Simulation summary

Compound & Symmetry & System & Functional & Result \\
\hline
YTa2N4 & Cmcm & - & r2SCAN & heat of formation -1.57 eV atom⁻¹ \\
BaPbAl4O8 & Imm2 & - & HSE06 & calculated energy gap 5.65 eV \\
Cu2ZnSnS4 & I-4 & - & r2SCAN & maximum directional lattice thermal conductivity at 300 K from the Boltzmann transport equation with r2SCAN 9.56 W/m·K \\
Sc4TiN5 & I4/mmm & (110) surface plane & r2SCAN & surface formation energy 1.32 J/m² \\